- Zn2GdCeAs2O2 [P4mm, No. 99]: r²SCAN minimum Gd–O interatomic distance 2.29 Å, minimum Ce–O interatomic distance 2.35 Å, minimum Zn–As interatomic distance 2.55 Å